Rh(PF3)/RhSi(011) (MnP-type, Si-terminated, axes b < a < c) by rev-vdW-DF2 => d_min(Rh–Si), adsorbate Rh to surface Si 2.27 angstrom, minimum Rh(ads)-Rh(surf) bond distance 2.70 angstrom, internal Rh-P bond length of the adsorbate 2.17 angstrom, max. F-P bond length (adsorbate) 1.59 angstrom